Calculated properties

trigonal In₂RuO₆ (space group P3̄1m, no. 162) by r2SCAN → calculated density 6.72 g/cm³, energy relative to competing phases 170 meV per atom, cohesive energy (E_coh) 4.39 eV/atom, DOS(EF) 0.26 per eV per atom
rhombohedral Be₃B₆C₂ (space group R3̄c, no. 167) by r2SCAN → calculated density 2.22 g/cm³, energy relative to competing phases 540 meV per atom, cohesive energy (E_coh) 5.48 eV/atom, DOS(EF) 0.06 per eV per atom
monoclinic CrSnF₇ (space group P2₁/c, no. 14) by r2SCAN+U+rVV10 → calculated density 4.22 g/cm³, energy relative to competing phases 26 meV per atom
Hf4Zr3N (space group C2) by r2SCAN → calculated density 10.20 g/cm³, energy relative to competing phases 27 meV per atom, cohesive energy (E_coh) 6.43 eV/atom, DOS(EF) 0.58 per eV per atom
orthorhombic VTeF (space group Cmc2₁, no. 36) by r2SCAN+rVV10 → calculated density 5.86 g/cm³, energy relative to competing phases 44 meV per atom, cohesive energy (E_coh) 4.53 eV/atom, DOS(EF) 0.03 per eV per atom
trigonal MgGa₂C₂ (space group P3̄m1, no. 164) by r2SCAN → calculated density 5.25 g/cm³, energy relative to competing phases 375 meV per atom, cohesive energy (E_coh) 4.24 eV/atom
rhombohedral Ca₄C₃ (space group R3̄, no. 148) by r2SCAN → calculated density 1.82 g/cm³, energy relative to competing phases 138 meV per atom, cohesive energy (E_coh) 4.52 eV/atom, DOS(EF) 0.61 per eV per atom
Ba4MnFeTa2O12 (space group P42/mmc) by r2SCAN → calculated density 7.51 g/cm³, cohesive energy (E_coh) 6.26 eV/atom
cubic TiCr₂Al (space group Fm3̄m, no. 225) by r2SCAN → calculated density 5.06 g/cm³, energy relative to competing phases 108 meV per atom, cohesive energy (E_coh) 3.93 eV/atom, DOS(EF) 1.13 per eV per atom
tetragonal LuScRuAu (space group P4/nmm, no. 129) by PBEsol → calculated density 11.69 g/cm³, energy relative to competing phases 16 meV per atom, DOS(EF) 0.50 per eV per atom
monoclinic Sr₃BiMnFeTa₂O₁₂ (space group Cc, no. 9) by r2SCAN → calculated density 7.24 g/cm³, energy relative to competing phases 42 meV per atom, cohesive energy (E_coh) 6.00 eV/atom
tetragonal Ta₄Si (space group P4₂/m, no. 84) by r2SCAN → calculated density 14.77 g/cm³, energy relative to competing phases 131 meV per atom, cohesive energy (E_coh) 7.56 eV/atom, DOS(EF) 1.02 per eV per atom